| Formula | Symmetry | System | Method | Remark | Result |
|---|---|---|---|---|---|
| Al(hfac)Cl adsorbed on Al/Cu-terminated η2-CuAl(001) (axes b < c < a) | - | hfac: hexafluoroacetylacetonate | rev-vdW-DF2 | - | adsorbate net charge from Bader charge analysis -1.30 e; work function change upon adsorption at one adsorbate per 1.48 nm² 0.72 eV; highest harmonic wavenumber of the adsorbate 3099 cm^-1 |
| glassy ZnSnO3 | - | one H2 molecule, bottleneck geometry for a single cell: centre to nearest atom of the empty glass 1.38 Å, shortest guest–glass separation H···Zn 1.87 Å | transition-state theory on r2SCAN+rVV10 | not checked against measurements; a learned potential made the glass; bonds of the glass change; for the intact gas, which may also react with the glass; the gas reacts beyond the saddle; the energy may include a settling of the glass; uncertain by an order of magnitude or more; a real film may be far more permeable | cell-specific log10 permeability (mol/(m s Pa), dilute gas, T = 25 °C) -42.6; cell-specific log10 permeability (mol/(m s Pa), dilute gas, T = 200 °C) -31.9; cell-specific log10 permeability (mol/(m s Pa), dilute gas, T = 400 °C) -26.4 |
| silanol-terminated SiO2 (α-cristobalite, (101) face) with 4.9 single ≡Si–OH sites per nm² | - | C atom (in C5H15N2Si; bonded to 3 H and N; one of 4 alike) of the adsorbed product of the step O-H* + SiMe2(NMe2)2 → O-SiMe(NMe2)2* + CH4, surface coverage 0.61 nm⁻² | r2SCAN ΔSCF on r2SCAN+rVV10 geometries | not checked against measurements; the product may have lower forms | carbon 1s core-level shift (CLS) vs. the C atom with 3 H and one N as nearest neighbours in the free SiMe2(NMe2)2 molecule 0.07 eV |
| isolated Ru adatom at the B-type step (triangular microfacet) on Pd(111) | - | - | transition-state theory on PBEsol | the same calculation in r2SCAN+rVV10 missed its lab check on barriers; the adatom is metastable, as it's lower once it enters or rearranges the surface; the prefactor is assumed, and may be tenfold off; only a scale, as the barrier is under 3 kT | per-path rate constant for interlayer exchange down the step at 25 °C 2.4e+12 s⁻¹; per-path rate constant for interlayer exchange down the step at 100 °C 2.4e+12 s⁻¹; per-path rate constant for interlayer exchange down the step at 250 °C 2.4e+12 s⁻¹; per-path rate constant for interlayer exchange down the step at 400 °C 2.4e+12 s⁻¹ |
| clean InP(110) surface | - | surface P atom (bonded to H and 3 In; 0.4 Å below the adsorbate-free surface's top heavy atom) beside the adsorbed product of the step H2 → H* + H* (H2 dissociates at a bond to H), surface coverage 0.68 nm⁻² | HSE06 ΔSCF on r2SCAN+rVV10 geometries | its lab check passed, but had no case like this; the product may have lower forms | EB(P 2p3/2) (adsorbate-free surface E_vac = 0, calibrated to one experimental line) 134.10 eV; P 2p3/2 binding energy shift relative to the substrate peak 0.76 eV |
| Sn substituting for Si at the coincidence interface of Si-terminated CoSi2(111) with β-Si3N4(0001) | - | substituting for Si 0.7 Å from the interface plane, one solute atom per 0.49 nm², matched at 4:1 surface cells, rotated by 0°, Si3N4 strained by -1.2% and -1.2% | r2SCAN | not checked against measurements; an idealized interface, with no sites tried inside the Si3N4; depends on the coverage, as the cell is narrow | energy of the segregated solute minus that of the solute on a substitutional site in bulk CoSi2 -0.19 eV |
| HCOOH* → COOH* + H* on Mo(110) already carrying 5.3 × 10¹⁴ I adatoms/cm² | - | surface cell area 1.12 nm² | harmonic transition-state theory on RPBE//rev-vdW-DF2 | the barrier may be too high, as the path starts above the reactants' lowest state; the layer rearranges into a higher form than its reference, and a lower one may exist | log10 of the reverse reaction rate per site in s⁻¹ at unit coverages and 300 °C 4.9 |
| β-Si3N4(10-10) with 4.5 NH2 and 4.5 NH per nm² | - | band of the bend of NH bonded to two Si (5 modes per cell) at the reacting site before the step N-H* + HfCl4 → N-HfCl3* + HCl, 1.3 nm² cell | r2SCAN+rVV10 | such values missed their lab check in r2SCAN+rVV10 | lower end of the band's harmonic frequency range 1153 cm^-1; highest harmonic frequency in the band 1170 cm^-1 |
| Al2 As1 Sb1 | P-4m2 | Co interstitial, chemically ordered alloy | DD-RSH-CAM | a lower state may be missing; a further charge may be stable; this method missed its lab check | q_min (lowest stable charge state) 0.00 e |
| elementary step Ir(CO)3* + * → Ir(CO)2* + CO* on Ir(100) | - | - | RPBE//rev-vdW-DF2 | this method puts whole depositions too far uphill | reaction energy with each species adsorbed separately -0.46 eV |
| a C vacancy near the interface of SiO2 on 4H-SiC(11-20) | - | 5.3 Å into the 4H-SiC from interface 1, at a site bonded to 4 Si | TASK | one site in one model; the same calculation in HSE06 missed its lab check | thermodynamic transition level ε(+2/+1) relative to the 4H-SiC valence band maximum 1.28 eV; thermodynamic transition level ε(+1/0) relative to the 4H-SiC valence band maximum 1.33 eV; thermodynamic transition level ε(0/-2) relative to the 4H-SiC valence band maximum 2.56 eV |
| a-InGaZnO4 (cooling rate 270 K/ps) | - | O atom (bonded to 3 In and 1 Zn; 3.41 Å from the defect) at interstitial H (charge +1; as a hydroxyl; nearest metals Zn at 2.3 Å, Zn at 2.6 Å, In at 2.7 Å, Ga at 2.7 Å and Zn at 2.7 Å) | r2SCAN | such values missed their lab check; a learned potential made the glass | electric quadrupole coupling constant C_Q of the O-17 nucleus -1.65 MHz; EFG asymmetry parameter η 0.32 |
| α-Ga2O3 (R-3c) doped with Ta on 3.12% of the Ga sites (1.3×10²¹ cm⁻³) | - | dopants neutral and periodically arranged, cell fixed at undoped r2SCAN, Wyckoff site symmetry 1, no SOC | LAK on r2SCAN geometries | not checked against measurements; another form is close in energy, and other methods may prefer it | Ta contribution to the conduction band minimum 2.4 %; CBM spin splitting (minority − majority) 0.022 eV |
| one Sr atom on free-standing monolayer 1T-HfS2 with two S vacancies, one in each face and as close as they can be | - | where it lands | r2SCAN+rVV10 | the spin state depends on the k-mesh | Sr magnetic moment (Hirshfeld) 0.04 Bohr magnetons; M_tot 2 Bohr magnetons |
| layered hexagonal (held flat) ZnO with Be on 25% of the cation sites | - | clamped to the wurtzite phase's (0001) plane at -3% biaxial strain, one quasi-random Zn36Be12O48 cell | r2SCAN | not checked against measurements | energy relative to the wurtzite film 280.5 meV per formula unit |
| the aqueous cleavage of the Si-H bond of SiH(SiH3)(OH)-H (a cluster model of silicon) by water | - | 3 further explicit waters, in pure water, associative path | LC-ωPBE-D3(BJ)/SMD//B3LYP-D4 | this method missed its lab check | ΔG(separated reactants → reactant complex) at 25 °C 15.4 kJ mol⁻¹; relative Gibbs energy of the intermediate adduct (25 °C, separated reactants taken as zero) 94.1 kJ mol⁻¹; relative Gibbs energy of TS2 (Si-H cleavage and H transfer, 25 °C, separated reactants = 0) 106.8 kJ mol⁻¹; ΔG(separated reactants → product complex) at 25 °C -68.4 kJ mol⁻¹ |
| Sn substituting for Au at the Σ7 (321)[-111] symmetric tilt grain boundary in fcc Au | - | one Sn atom per 0.32 nm² of boundary, pulled along its normal at 0 K with the lateral lattice held, 44-site bicrystal 5.1 Å across at its narrowest with boundaries 12 Å apart, strain counted from the clean bicrystal's length, tension positive | r2SCAN | not fully relaxed | axial stress at an applied strain of 12% 6.3 GPa |
| formation of SiF3(OP(O)(OH)2) and Si(CH3)3(NH2) from Si(CH3)3(NHSiF3) and H3PO4 in water | - | 1 mol dm⁻³ in pure water, undissociated forms, no explicit solvent | PBE0-D3(BJ)/SMD//B3LYP-D4 | checked against only a few measurements | ΔG_rxn at 25 °C 7.9 kJ mol⁻¹ |
| monoclinic HfO2 | P21/c | defect pair of an O self-interstitial and Zr incorporated on the Hf sublattice, charge +1, spin 1/2, about C1 symmetry, nucleus: Hf with 8 O at 2.06 to 2.58 Å, 2.58 Å from the atom with the most spin | PBEsol on HSE06 geometries | this charge is never the stable one; the isotropic part lacks core polarization | isotropic hyperfine coupling constant of ¹⁷⁷Hf -3.84 MHz; ¹⁷⁷Hf anisotropic hyperfine parameter b (A∥ = a + 2b) -0.13 MHz |
| pristine cobalt (0001) substrate | - | O atom (bonded to C, and to Co of the surface; one of 3 alike) of intact adsorbed W(CO)6, surface coverage 1.19 nm⁻² | r2SCAN on r2SCAN+rVV10 geometries | at best metastable, as a reacted form is lower | net Bader charge of the oxygen atom in the ground state -1.16 e; atoms-in-molecules (AIM) charge on O with the core vacancy present and its charge counted -0.77 e; Bader electrons gained by the adsorbate upon core-hole creation (overestimates the charge transfer) 0.90 |
| amorphous In-Zn oxide (In:Zn = 1:5) | - | O atom (bonded to 4 Zn; 3.00 Å from the defect) at interstitial H (charge +1; as a hydroxyl; nearest metals Zn at 2.3 Å, Zn at 2.4 Å, Zn at 2.6 Å, Zn at 2.7 Å and Zn at 2.8 Å) | r2SCAN | not checked against measurements; a learned potential made the glass; includes a lasting rearrangement of the glass; without the cell's charged background, about 0.2 eV higher per unit of positive charge; with the core hole its sign may differ | O 1s XPS binding energy shift (initial-state approximation) referenced to the mean of all O sites in the defect-free film -0.06 eV; change in the atom's initial-state O 1s binding energy on introducing the defect 0.03 eV |
| Ge4 S3 Se1 | P-1 | Si incorporated on the S sublattice, atomically ordered alloy, substitution at the 2i Wyckoff site, 3 neighbouring Ge atoms, average site–Ge distance 2.44 Å | r2SCAN+rVV10 with HSE06 band edges | a further charge may be stable; a charge may not be stable | max. stable charge state q 4 e |
| AlN(10-10), with one NH2 on each top Al and one H on each top N | - | N atom (bonded to 2 C and Hf; accepting an H bond from N; one of 3 alike) of intact adsorbed Hf(NMe2)4, coverage 1.08 per nm² | HSE06 ΔSCF on r2SCAN+rVV10 geometries | not checked against measurements | shift of the nitrogen 1s binding energy from that of nitrogen bonded to 2 C and one Hf in tetrakis(dimethylamino)hafnium vapour -1.45 eV |
| WCl3F2 + HF → WCl2F3 + HCl (gas-phase protonolysis) | - | - | PW6B95-D3(BJ)//ωB97X-D3(BJ) | the same calculation in ωB97M-V missed its lab check on transition metals' reaction enthalpies; strong spin-orbit coupling is left out | ΔHr(T = 298 K) -3.0 kJ mol⁻¹ |